{"compound": "α-cristobalite SiO2(101) with a single-silanol density of 4.9 nm⁻²", "system": "reaction O-H* + Si2Cl6 + NH3 → O-Si(SiCl3)Cl2* + NH3·HCl (first ligand exchange; SiCl3 = trichlorosilyl), 1.63 nm² surface cell", "method": "HSE06-D3(BJ)//r2SCAN+rVV10", "calculated energy gap of the unreacted thin slab including surface states [eV]": 7.75, "highest occupied orbital energy E_HOMO of the unreacted slab (vacuum level at zero) [eV]": -9.20, "position of the initial slab's lowest empty electronic state relative to E_vac [eV]": -1.44}
{"compound": "(100) silicon with a 2×1 dimer reconstruction and every dimer atom singly H-terminated", "system": "etch step (*Si)2(*SiH)SiH → the surface without it + SiH2(g) (SiH2 leaving, with its neighbour's H), 1.18 nm² supercell", "method": "r2SCAN+rVV10", "remark": "its k-points omit Γ, so the gap may be too wide", "calculated E_gap (thin slab, incl. surface states, before reaction) [eV]": 1.69}
{"compound": "β-Si3N4(10-10) with 4.5 × 10¹⁴ NH2/cm² and 4.5 × 10¹⁴ NH/cm²", "system": "etch step (*N)SiF3 + HF(g) + NH3(g) → *NH + NH3(g) + SiF4(g) (HF breaking the last Si-N back bond, with NH3 as the proton's relay; once the site has reacted with 2 HF; the site also has a dative bond to *NH2), 1.32 nm² supercell", "method": "HSE06-D3(BJ)//r2SCAN+rVV10", "calculated E_gap (thin slab, incl. surface states, before reaction) [eV]": 4.70, "slab valence band maximum (VBM) including surface states, relative to vacuum, before reaction [eV]": -5.64, "lowest unoccupied orbital energy of the initial slab on the absolute vacuum scale [eV]": -0.94, "calculated post-step slab gap (thin slab, incl. surface states, free of gaseous products) [eV]": 4.59, "highest occupied energy level of the slab relative to vacuum after the reaction step and removal of any gaseous product [eV]": -5.48, "bottom of the slab's unoccupied states relative to vacuum at the end of the step, with any evolved gas removed [eV]": -0.89}
{"compound": "slab of Ge(111) whose top-layer atoms are each capped with one H", "system": "etch step (*Ge)2GeH2 → the surface without it + GeH2(g) (GeH2 leaving; once the site has reacted with 1 H2), 1.25 nm² supercell", "method": "HSE06-D3(BJ)//r2SCAN+rVV10", "remark": "includes the relief of any strain from the step before; its k-points omit Γ, so the gap may be too wide", "calculated post-step slab gap (thin slab, incl. surface states, free of gaseous products) [eV]": 0.59, "highest occupied energy level of the slab relative to vacuum after the reaction step and removal of any gaseous product [eV]": -4.89, "bottom of the slab's unoccupied states relative to vacuum at the end of the step, with any evolved gas removed [eV]": -4.30}